r2SCAN meta-GGA run on cubic AlAuPtTi [F-43m] finished: free-carrier plasma energy without interband screening = 4.54 eV, lowest plasmon energy ħω_pl = 13.02 eV, solar absorptance αs (opaque) = 47 %, visible transmittance T_vis at a film thickness of 10 nm = 32 %, absorptive part ε2 of the interband dielectric function averaged from 800 to 2500 nm = 32
r2SCAN meta-GGA run on SrNi6As2 [P4/mmm] finished: free-carrier plasma energy without interband screening = 3.36 eV, unscreened plasma energy (minimum over polarisation directions) = 2.87 eV, lowest plasmon energy ħω_pl = 14.35 eV, quasi-static Q_LSPR (−ε1/ε2) at 633 nm = 0.53, solar absorptance αs (opaque) = 39 %, visible transmittance T_vis at a film thickness of 10 nm = 35 %
r2SCAN meta-GGA run on hexagonal Al3PtSi2Zr3 [P-62m] finished: free-carrier plasma energy without interband screening = 3.17 eV, unscreened plasma energy (minimum over polarisation directions) = 2.56 eV, lowest plasmon energy ħω_pl = 17.48 eV, solar absorptance αs (opaque) = 46 %, visible transmittance T_vis at a film thickness of 10 nm = 21 %, spectral extent of optical hyperbolicity = 0.00 eV
r2SCAN meta-GGA run on monoclinic Ga2NiPd [P21] finished: free-carrier plasma energy without interband screening = 3.85 eV, unscreened plasma energy (minimum over polarisation directions) = 3.67 eV, lowest plasmon energy ħω_pl = 17.29 eV, quasi-static Q_LSPR (−ε1/ε2) at 633 nm = 0.01, solar absorptance αs (opaque) = 43 %, visible transmittance T_vis at a film thickness of 10 nm = 20 %
r2SCAN meta-GGA run on YNi5P2 [Immm] finished: free-carrier plasma energy without interband screening = 3.24 eV, unscreened plasma energy (minimum over polarisation directions) = 2.98 eV, lowest plasmon energy ħω_pl = 19.11 eV, quasi-static Q_LSPR (−ε1/ε2) at 633 nm = 0.24, solar absorptance αs (opaque) = 44 %, visible transmittance T_vis at a film thickness of 10 nm = 33 %
r2SCAN meta-GGA run on tetragonal Al4Au3La2Rh [P-4m2] finished: free-carrier plasma energy without interband screening = 4.16 eV, unscreened plasma energy (minimum over polarisation directions) = 2.49 eV, lowest plasmon energy ħω_pl = 12.48 eV, quasi-static Q_LSPR (−ε1/ε2) at 633 nm = 0.26, solar absorptance αs (opaque) = 39 %, visible transmittance T_vis at a film thickness of 10 nm = 31 %
r2SCAN meta-GGA run on tetragonal Fe2GaInIr2Ti2 [P-4m2] finished: free-carrier plasma energy without interband screening = 2.81 eV, unscreened plasma energy (minimum over polarisation directions) = 2.69 eV, lowest plasmon energy ħω_pl = 15.77 eV, solar absorptance αs (opaque) = 47 %, visible transmittance T_vis at a film thickness of 10 nm = 24 %, spectral extent of optical hyperbolicity = 0.00 eV
r2SCAN meta-GGA run on orthorhombic Fe5Ti6 [Immm] finished: free-carrier plasma energy without interband screening = 4.23 eV, unscreened plasma energy (minimum over polarisation directions) = 3.92 eV, lowest plasmon energy ħω_pl = 10.28 eV, solar absorptance αs (opaque) = 44 %, visible transmittance T_vis at a film thickness of 10 nm = 13 %, spectral extent of optical hyperbolicity = 0.00 eV
r2SCAN meta-GGA run on Mn2AuC [R-3m] finished: free-carrier plasma energy without interband screening = 2.27 eV, unscreened plasma energy (minimum over polarisation directions) = 1.53 eV, lowest plasmon energy ħω_pl = 10.74 eV, quasi-static Q_LSPR (−ε1/ε2) at 633 nm = 0.22, solar absorptance αs (opaque) = 40 %, visible transmittance T_vis at a film thickness of 10 nm = 29 %
r2SCAN meta-GGA run on tetragonal GeHf2Sb3 [P-4m2] finished: free-carrier plasma energy without interband screening = 3.62 eV, unscreened plasma energy (minimum over polarisation directions) = 2.11 eV, lowest plasmon energy ħω_pl = 17.13 eV, solar absorptance αs (opaque) = 47 %, visible transmittance T_vis at a film thickness of 10 nm = 18 %, spectral extent of optical hyperbolicity = 0.00 eV
r2SCAN meta-GGA run on rhombohedral AgCa3Cu8 [R3m] finished: free-carrier plasma energy without interband screening = 4.06 eV, unscreened plasma energy (minimum over polarisation directions) = 3.86 eV, lowest plasmon energy ħω_pl = 9.53 eV, quasi-static Q_LSPR (−ε1/ε2) at 633 nm = 0.94, solar absorptance αs (opaque) = 28 %, visible transmittance T_vis at a film thickness of 10 nm = 40 %
r2SCAN meta-GGA run on orthorhombic In4NiY [Cmcm] finished: free-carrier plasma energy without interband screening = 4.29 eV, unscreened plasma energy (minimum over polarisation directions) = 3.27 eV, lowest plasmon energy ħω_pl = 12.19 eV, quasi-static Q_LSPR (−ε1/ε2) at 633 nm = 0.20, solar absorptance αs (opaque) = 36 %, visible transmittance T_vis at a film thickness of 10 nm = 17 %
r2SCAN meta-GGA run on tetragonal CaGa2IrRu [P4/nmm] finished: free-carrier plasma energy without interband screening = 4.16 eV, unscreened plasma energy (minimum over polarisation directions) = 3.23 eV, lowest plasmon energy ħω_pl = 14.64 eV, quasi-static Q_LSPR (−ε1/ε2) at 633 nm = 0.44, solar absorptance αs (opaque) = 36 %, visible transmittance T_vis at a film thickness of 10 nm = 23 %
r2SCAN meta-GGA run on GdMgZn2 [Fm-3m] finished: free-carrier plasma energy without interband screening = 4.67 eV, lowest plasmon energy ħω_pl = 12.93 eV, solar absorptance αs (opaque) = 42 %, visible transmittance T_vis at a film thickness of 10 nm = 24 %, absorptive part ε2 of the interband dielectric function averaged from 800 to 2500 nm = 23
r2SCAN meta-GGA run on hexagonal Ge2RhSc3Zn3 [P-62m] finished: free-carrier plasma energy without interband screening = 3.15 eV, unscreened plasma energy (minimum over polarisation directions) = 3.05 eV, lowest plasmon energy ħω_pl = 14.99 eV, solar absorptance αs (opaque) = 48 %, visible transmittance T_vis at a film thickness of 10 nm = 31 %, spectral extent of optical hyperbolicity = 0.00 eV
r2SCAN meta-GGA run on tetragonal CaLa2Pd4Sb3 [P-4m2] finished: free-carrier plasma energy without interband screening = 2.57 eV, unscreened plasma energy (minimum over polarisation directions) = 2.24 eV, lowest plasmon energy ħω_pl = 12.59 eV, solar absorptance αs (opaque) = 52 %, visible transmittance T_vis at a film thickness of 10 nm = 29 %, spectral extent of optical hyperbolicity = 0.00 eV